Computed values

Ag4Li5GeSb2 (P3m1, no. 156) by r2SCAN, with independent particles -> film's extinction coefficient k at 365 nm 2.60, film's refractive index n at 365 nm 3.48
IrTe3 (P21/c, no. 14) by r2SCAN+rVV10 -> bulk modulus 38 GPa
ZnNiO2 (P4/mmm), (001) surface by r2SCAN+U -> surface energy 1.0 J/m2
Sn2MoNb4Ti (P-4m2, no. 115) by r²SCAN -> shear modulus 34 GPa, Young's modulus 95 GPa
Na2NiHfO4 (P2/c) by r2SCAN+U -> largest atomic moment 1.69 μB, magnetisation 0.00 T, lead of parallel spins over the best other order -1 meV per magnetic atom
Bi2BaO6 (P-31m, no. 162), temperature: 300 by Boltzmann equation in PET-MAD, on a structure that the potential relaxed and DFT didn't -> share of the lattice thermal conductivity that is tunnelling between modes at 300 K by the Boltzmann equation in a learned potential 3.84 %, share of the heat-carrying phonons' scattering that is by four-phonon collisions at 300 K by the Boltzmann equation in a learned potential 5.7 %, free path beyond which half of the heat is carried at 300 K by the Boltzmann equation in a learned potential 24.3 nm, lattice thermal conductivity along a at 300 K by the Boltzmann equation in a learned potential 5.19 W/(m K), lattice thermal conductivity along b at 300 K by the Boltzmann equation in a learned potential 5.19 W/(m K), lattice thermal conductivity along c at 300 K by the Boltzmann equation in a learned potential 2.54 W/(m K)
Bi5Hf3Cs (P6/mmm, no. 191) by r²SCAN -> bulk modulus 25 GPa
NbHfONS2 (P21, no. 4) by r2SCAN+rVV10 -> formation energy -1.9 eV/atom